Simulation summary

At the r2SCAN ΔSCF on r2SCAN+rVV10 geometries level, a surface Cu atom (bonded to 3 Cu, and to C of the adsorbate; 1.9 Å above the adsorbate-free surface's top heavy atom) beside the adsorbed product of the step AlMe* → Al* + Me* (earlier: AlMe3 monomer dissociates at its bond to Me, then the fragment gives Me to the face) on clean Cu(111) (coverage 1.14 per nm²) (remark: its lab check passed, but had no case like this; the product may have lower forms) shows a BE(Cu 2p3/2) relative to the Fermi edge with single-line experimental calibration of 932.09 eV, a Cu 2p3/2 core-level shift with respect to the substrate line of -0.72 eV, an initial-state part of BE(Cu 2p3/2) − BE(substrate Cu 2p3/2) of -0.75 eV and a final-state (screening) contribution to the Cu 2p3/2 binding energy shift from the substrate line of 0.03 eV.